PBE0-D3(BJ) predicts that gaseous IrBr (remark: spin-orbit coupling is treated only roughly) has a d(Ir-Br), centre to ligand of 2.280 Å, an IAO partial charge of the central Ir atom of 0.24 e and a central-atom Ir charge from Bader charge analysis of 0.26 e.